formula & system & theory & remark & result \\
\hline
clean β-Ga2O3(010) surface & surface Ga atom (bonded to 3 O, and to N of the adsorbate; 0.1 Å below the adsorbate-free surface's top heavy atom) beside intact adsorbed pyridine, 0.73 nm⁻² coverage & r2SCAN ΔSCF on r2SCAN+rVV10 geometries & its lab check passed, but had no case like this; the surface is metastable, as it has a lower form; its calibration, in a metal, may not carry over & BE(Ga 2p3/2) relative to E_vac of the surface prior to adsorption (single-line experimental calibration) 1123.00 eV \\
bare GaN(10-10) & surface Ga atom (bonded to 3 N, and to F of the adsorbate; 0.2 Å above the adsorbate-free surface's top heavy atom; one of 3 alike) beside reacted NF3 (split into N2 (with N from the slab, on Ga) and 3 × F (on Ga)), coverage 1.01 per nm² & PBEsol ΔSCF on r2SCAN+rVV10 geometries & its lab check passed, but had no case like this; its calibration, in a metal, may not carry over; other products may be lower & BE(Ga 2p3/2) relative to E_vac of the surface prior to adsorption (single-line experimental calibration) 1122.26 eV \\
clean Cu(111) & Ga atom (bonded to 3 Cu of the surface) of reacted GaI3 (split into GaI (on Cu) and 2 × I (on Cu)), 1.14 nm⁻² coverage & RPBE ΔSCF on r2SCAN+rVV10 geometries & its lab check passed, but had no case like this; its calibration, in a metal, may not carry over; other products may be lower & E_B(Ga 2p3/2) (E_F = 0, calibrated to one experimental line) 1116.60 eV \\
OH-terminated amorphous InGaZnO4 (6.9 OH nm⁻²) & surface Ga atom (bonded to 3 O, and to N of the adsorbate; 1.4 Å below the adsorbate-free surface's top heavy atom) beside the adsorbed product of the step O-H* + O-Zr(C5H5)(NMe2)2* → (O)2Zr(C5H5)(NMe2)* + HNMe2 (earlier: ZrCp(NMe2)3 binds at O-H and loses NMe2 as HNMe2), 0.86 nm⁻² coverage & r2SCAN ΔSCF on r2SCAN+rVV10 geometries & its lab check passed, but had no case like this; one small patch, and a learned potential made the glass; the surface is metastable, as it has a lower form; its calibration, in a metal, may not carry over; the product may have lower forms & BE(Ga 2p3/2) relative to E_vac of the surface prior to adsorption (single-line experimental calibration) 1122.72 eV \\